We ran r2SCAN on Sc3RuAg2 (P4/mmm) (+1% uniaxial strain along [001]) and found that its V/N is 18.7 Å3/atom.

When cubic Hf4BN3 (Pm-3m) is calculated with LAK, the calculated E_gap is 0.00 eV.

We ran GFN1-xTB (tight binding) on SnGeSi6 (Pmm2) (at 1 GPa) (remark: doubtful: the gap is so narrow that the bands may be crossed or inverted) and found that its calculated lowest direct band-gap energy E_dir is 0.223 eV.

We ran BEEF-vdW on tetragonal Ag2MgCa3 (P4/mmm) and found that its DOS near E_F (about ±0.4 eV) is 0.761 states/eV per atom.

When triclinic Bi5SbWO12 (P1) (+3% biaxial strain in the (010) plane) is calculated with r2SCAN, the V/N is 16.2 Å3/atom.

When α-anhydrous magnesium sulfate is calculated with r2SCAN, the enthalpy of formation is -2.18 eV atom⁻¹. As measured, it has a formation enthalpy of -1284.9 kJ/mol (298 K).

We ran r2SCAN on D022 Ni3Nb (-1% uniaxial strain along [001]) and found that its ⟨ε_⊥⟩ is 0.348 %.

We ran PET-MAD-S 1.6 (machine-learned potential) on tetragonal InPt2TiSr (I-4m2) and found that its Hill shear modulus is 29.38 GPa, its Hill Young's modulus E_H is 79.86 GPa, its single-crystal elastic constant C11 is 119.1 GPa, its single-crystal elastic constant C12 is 75.18 GPa, its single-crystal elastic constant C13 is 79.48 GPa and its single-crystal elastic constant C33 is 153.2 GPa.

We ran HSE06 on orthorhombic GaLu3O6 (Cmc2_1) (at 12 GPa) and found that its calculated E_gap is 5.38 eV.

We ran HISS on orthorhombic Ru2YLaGe2Si4 (Amm2) and found that its DOS near E_F (about ±0.4 eV) is 0.285 states/eV per atom and its highest Γ-point phonon frequency of the simulation cell is 452.9 cm-1.

We ran PBEsol on tetragonal AuPtY2 (P4/mmm) and found that its single-crystal elastic constant C44 is 38.20 GPa, its directionally averaged bare plasma frequency is 6.123 eV, its in-plane Drude plasma frequency is 6.216 eV, its ω_p ∥ c is 5.931 eV, its ρ_0λ averaged over transport directions is 8.934 10⁻¹⁶ Ω m² and its ρ_0λ within the basal plane is 8.632 10⁻¹⁶ Ω m².

When monoclinic NiC2N2SeS (Cm) (+3% uniaxial strain along [010]) is calculated with PBEsol+DMFT, the largest local d moment surviving at long times in the paramagnet is 1.759 μB and the maximum instantaneous local moment of a d shell is 1.842 μB.

We ran DD-RSH-CAM on rhombohedral Zn2HgMgS4 (R3m) (+2.4% biaxial strain in the (0001) plane, other dimensions held) and found that its calculated lowest direct band-gap energy E_dir is 2.372 eV.

When monoclinic ordered Sn0.875Ge0.125 (Cm) is calculated with PBEsol, the lowest q = 0 optical phonon frequency ν_opt (minus sign if imaginary) is 26.69 cm-1.

We ran HSE06 on rhombohedral CoLuH6 (R-3m) (+0.75% biaxial strain in the (0001) plane) and found that its calculated E_gap is 2.22 eV.

When orthorhombic ordered Mg0.75Hg0.25S (Cmmm) is calculated with PET-OMat-S (machine-learned potential), the Hill shear modulus is 25.35 GPa, the Hill Young's modulus E_H is 68.15 GPa, the isotropic Poisson ratio (VRH) is 0.344, the longitudinal wave velocity of the polycrystalline aggregate is 4.928 km/s, the polycrystalline shear wave velocity is 2.403 km/s and the elastic Debye temperature θ_D is 301.2 K.

When rhombohedral TlK2AsCl6 (R3) (+0.8% biaxial strain in the (11-20) plane) is calculated with r2SCAN, the V/N is 31.7 Å3/atom.

When trigonal PbLaSbO6 (P312) (+1% biaxial strain in the (11-20) plane) is calculated with r2SCAN (remark: without LO-TO splitting), the highest phonon wavenumber at q = 0 (without LO–TO splitting) is 651 cm-1.

We ran PBEsol on CdHgZnTe3 (Imm2) and found that its elastic Debye temperature θ_D is 166.8 K.

When orthorhombic Ni5Ti (Cmmm) (-2% uniaxial strain along [001]) is calculated with r2SCAN (remark: without LO-TO splitting), the highest phonon wavenumber at q = 0 (without LO–TO splitting) is 287 cm-1.

We ran DD-PBE0 on orthorhombic CdCu2SiSe4 (Pmn2_1) (+2% uniaxial strain along [100]) and found that its calculated E_gap is 1.26 eV.

We ran LDA on galena (lead sulphide) and found that its enthalpy of formation is -0.62 eV atom⁻¹. Measurements on PbS (Fm-3m) find a formation enthalpy of -100 kJ/mol (298 K).

When monoclinic AlGaInYAs4 (Pm) is calculated with LDA, the enthalpy of formation is -0.43 eV atom⁻¹.

When orthorhombic MoTi3 (Cmmm) is calculated with r2SCAN, the V/N is 16.4 Å3/atom.

We ran HSE06 on orthorhombic platinum monogermanide (+1.5% biaxial strain in the (100) plane) (remark: without LO-TO splitting) and found that its highest phonon wavenumber at q = 0 (without LO–TO splitting) is 255 cm-1.

When tetragonal CdLi2SiSe4 (I-4) (-2.4% uniaxial strain along [100]) is calculated with PBEsol, the calculated lowest direct band-gap energy E_dir is 2.389 eV.

We ran PBEsol on hexagonal Ru6YP4 (P-6m2) (remark: without LO-TO splitting) and found that its highest phonon wavenumber at q = 0 (without LO–TO splitting) is 427 cm-1.

When trigonal Ba2SH2 (P-3m1) is calculated with PET-OMAD-S (machine-learned potential), the enthalpy of formation is -1.14 eV atom⁻¹.

When monoclinic CdZnHgSe3 (Cc) (+2% uniaxial strain along [010]) is calculated with r2SCAN+D3(BJ)-ATM, the strain energy is 1.680 meV per atom and the applied uniaxial stress (σ > 0 for tension) is 1.018 GPa.

We ran PBEsol on InVO4 (Cmcm) (-0.8% uniaxial strain along [100]) and found that its strain energy is 0.383 meV per atom and its applied uniaxial stress (σ > 0 for tension) is -1.125 GPa.

We ran PET-MAD-S 1.6 (machine-learned potential) on CaRh4P3 (P4/mmm) and found that its V/N is 15.0 Å3/atom.

We ran r2SCAN on hexagonal HfGe (P6_3/mmc) (started as NiAs type) and found that its enthalpy of formation is -0.58 eV atom⁻¹.